First-principles data

acetic acid adsorbed on bare zinc-blende ZnS(110), coverage 0.82 per nm², intact / r2SCAN+rVV10 / shortest bond from adsorbate O to surface Zn 2.04 Å / shortest hydrogen bond (O-H···S, from the adsorbate's H to the acceptor) 2.31 Å / largest change in C-O bond length on adsorption -0.039 Å / largest change in O-H bond length on adsorption 0.019 Å / largest change in C-C bond length on adsorption -0.011 Å
Ti(OiPr)4 adsorbed on hydroxylated wurtzite ZnO(0001), with 5.6 bridging OH per nm², molecularly adsorbed at 0.69 per nm² / r2SCAN+rVV10 (remark: partly dissociated, with a bond stretched by over 18%; the slab has an unscreened polarization field; a bond of the surface opens) / shortest bond from adsorbate O to surface Zn 1.97 Å / shortest bond from adsorbate Ti to surface O 1.78 Å / shortest hydrogen bond (O-H···O, from the surface's H to the acceptor) 2.06 Å / largest change in Ti-O bond length on adsorption 0.368 Å / largest change in C-O bond length on adsorption 0.027 Å / largest change in C-H bond length on adsorption 0.013 Å